DFT results

When trigonal BaPbWO6 in P312, No. 149 is calculated with PET-OMat-S (machine-learned potential), the volume is 17.3 A^3/atom.
We ran rVV10 on Mo2PtS6 in C2/m (on the lattice of Sn2PtS6) and found that its DOS within ~0.2 eV of E_F is 0.477 states/eV per atom.
We ran r2SCAN meta-GGA on Cu4AgAl5 in P4/mmm and found that its volume is 13.7 A^3/atom.
We ran r2SCAN meta-GGA on monoclinic La2YCu3O6 in C2/m, No. 12 and found that its volume is 17.1 A^3/atom.
When hexagonal TiIrGe in P-6m2, No. 187 is calculated with OFR2, the DOS within ~0.2 eV of E_F is 0.671 states/eV per atom and the average Fermi velocity is 4.217 10⁵ m/s.
We ran rVV10 on tetragonal Ba4Mg4Cu3Ag in I4mm, No. 107 (remark: doubtful: it includes the strain energy of another functional's geometry) and found that its E_f is -0.12 eV/atom.
We ran LDA+SOC on Mg4VO5 in I4/m (remark: not the ground state) and found that its maximum local spin moment is 2.521 Bohr magnetons and its largest magnitude of the atomic orbital moment μ_L is 0.042 Bohr magnetons.
We ran PET-OMAD-S (machine-learned potential) on tetragonal LaScSb in I4/mmm, No. 139 and found that its E_f is -0.88 eV/atom.